{"formula": "cadmium zinc telluride Cd3ZnTe4", "sg": "No. 6", "xc": "HISS", "computed band gap [eV]": 2.00}